Calculated properties

* zinc orthoarsenite (Zn3As2O6) (Pbam, no. 55): r2SCAN shifted to the HSE06 gap refractive index at long wavelengths 1.79, electronic permittivity 3.20, refractive index at 589 nm 1.82, birefringence at long wavelengths 0.051, birefringence at 589 nm 0.055, Abbe number 31 [observed: refractive index = 1.79 (reinerite, at 589 nm, middle principal value)]
* Ta2O3(SO3)2 (P21/c, no. 14): r2SCAN shifted to the HSE06 gap refractive index at long wavelengths 1.95, electronic permittivity 3.80, refractive index at 589 nm 2.00, birefringence at long wavelengths 0.045, birefringence at 589 nm 0.052, Abbe number 24